DFT results

At the r²SCAN+rVV10//rev-vdW-DF2 level, the reaction SiH4* → SiH3* + H* on Si-terminated TaSi2(10-12) precovered with 17.7 Ta per nm² (1.53 nm² cell) (remark: the same calculation in rev-vdW-DF2 missed its lab check on clean surfaces' barriers; the layer has a lower arrangement that the search missed; the clean surface's value is doubtful) shows an energy of the transition state less that on the clean surface, both relative to the gas of -2.30 eV.

According to RPBE//rev-vdW-DF2, the reaction Ir(CH2CHCHCH2)(Cp)* + O* → Ir(CH2CHCCH2)(Cp)* + OH* on Ir(111) precovered with 7.4 O per nm² (1.61 nm² cell) (remark: the barrier may be too high, as the path starts above the reactants' lowest state; a lower path, on which other bonds change too, may exist; the clean surface's cell may differ in width; the clean surface's value is doubtful) has an energy of the transition state less that on the clean surface, both relative to the gas of 1.98 eV.

At the r²SCAN+rVV10//rev-vdW-DF2 level, the reaction Rh(EtCp)(cod)* + O* → Rh(cyclo[CH2CH2CHCHCH2CHCHCH])(EtCp)* + OH* on Rh(111) precovered with 7.6 O per nm² (1.57 nm² cell, cod: 1,5-cyclooctadiene) (remark: the same calculation in rev-vdW-DF2 missed its lab check on clean surfaces' barriers; the layer has a lower arrangement that the search missed; the layer rearranges into a higher form than its reference, and a lower one may exist; the search may have missed a lower arrangement of the layer; the slab's lower magnetic state isn't used; it binds differently on the clean surface; the clean surface's cell may differ in width) shows an energy of the transition state less that on the clean surface, both relative to the gas of 0.81 eV.

At the optB88-vdW//rev-vdW-DF2 level, the reaction Si2H6* → 2 SiH3* on Si-terminated IrSi(011) (axes b < a < c) precovered with 5.1 F per nm² (surface cell area 1.57 nm²) (remark: the same calculation in rev-vdW-DF2 missed its lab check on clean surfaces' barriers; only an estimate, as no saddle converged; the clean surface's value is doubtful; further bonds break past the saddle) shows an energy of the transition state less that on the clean surface, both relative to the gas of -0.43 eV.

At the rev-vdW-DF2 level, the reaction Ru(CH2CHCHCH2)(PhEt)* → Ru(cyclo[C(CH2CH2)CHCHCHCHCH])(CH2CHCHCH2)* + H* on Ru(10-15) precovered with 5.9 CO per nm² (1.69 nm² cell, PhEt: ethylbenzene) (remark: this method missed its lab check on clean surfaces' barriers) shows an energy of the transition state less that on the clean surface, both relative to the gas of 0.90 eV.

At the rev-vdW-DF2 level, the dissociation of adsorbed AlH(CH3)2 into adsorbed Al(CH3)2 and adsorbed H on the Al-terminated (100) surface of RuAl precovered with 3.1 cyclopentadienyl (Cp) per nm² (surface cell area 1.61 nm²) (remark: this method missed its lab check on clean surfaces' barriers; it binds differently on the clean surface; the clean surface's cell may differ in width) shows an energy of the transition state less that on the clean surface, both relative to the gas of 0.83 eV.

At the optB88-vdW//rev-vdW-DF2 level, the reaction Co(iPr-amd)2* → Co(CH3CH(CH3)NC(CH3)NC(CH3)CH3)(iPr-amd)* + H* on Co/Si-terminated CoSi(100) precovered with 5.1 Cl per nm² (1.56 nm² cell, iPr-amd: N,N'-diisopropylacetamidinate) (remark: the same calculation in rev-vdW-DF2 missed its lab check on clean surfaces' barriers; it binds differently on the clean surface) shows an energy of the transition state less that on the clean surface, both relative to the gas of 2.45 eV.

According to optB88-vdW//rev-vdW-DF2, the surface reaction CH3CH2OH_ads → CH2CH2OH_ads + H_ads on Mo(110) with 2.9 × 10¹⁴ cm⁻² of preadsorbed (CH3)3CN (surface cell area 1.75 nm²) (remark: the same calculation in rev-vdW-DF2 missed its lab check on clean surfaces' barriers; the clean surface's cell may differ in width) has an energy of the transition state less that on the clean surface, both relative to the gas of 0.61 eV.

At the r²SCAN+rVV10//rev-vdW-DF2 level, SiH3N(CH3)2* → N(CH3)2* + SiH3* on silicon-terminated tetragonal WSi2(112) with 9.6 preadsorbed CO/nm² (surface cell area 1.24 nm²) (remark: the same calculation in rev-vdW-DF2 missed its lab check on clean surfaces' barriers; the layer has a lower arrangement that the search missed; the surface itself rearranges; counts from the reactant's rearranged layer; the top may be too high, as its layer is in a higher form than the reactant's; the search may have missed a lower arrangement of the layer; may include a further rebuilding of the surface; the layer is metastable; it binds differently on the clean surface) shows an energy of the transition state less that on the clean surface, both relative to the gas of 1.56 eV.

According to rev-vdW-DF2, the reaction SiH3CH3* → SiH2CH3* + H* on Si-terminated CoSi2(111) precovered with 3.4 acac per nm² (1.49 nm² cell, acac: acetylacetonate) (remark: this method missed its lab check on clean surfaces' barriers; the layer has a lower arrangement that the search missed; the clean surface's cell may differ in width) has an energy of the transition state less that on the clean surface, both relative to the gas of 0.75 eV.

At the RPBE//rev-vdW-DF2 level, the bond scission step AlCl3* → AlCl2* + Cl* on the Al/Sc-terminated (111) facet of Al3Sc at an initial coverage of 5.2 I* per nm² (surface cell area 1.16 nm²) (remark: the saddle has no imaginary mode on a rigid slab; the layer rearranges into a higher form than its reference, and a lower one may exist; it binds differently on the clean surface) shows an energy of the transition state less that on the clean surface, both relative to the gas of 1.60 eV.

According to optB88-vdW//rev-vdW-DF2, the reaction NiCp2* → Ni(Cp)* + (Cp)* on Ni/Si-terminated NiSi(111) precovered with 3.9 I per nm² (1.54 nm² cell) (remark: the same calculation in rev-vdW-DF2 missed its lab check on clean surfaces' barriers; the layer rearranges into a higher form than its reference, and a lower one may exist; DFT didn't follow the whole path; the clean surface's value is doubtful) has an energy of the transition state less that on the clean surface, both relative to the gas of 0.24 eV.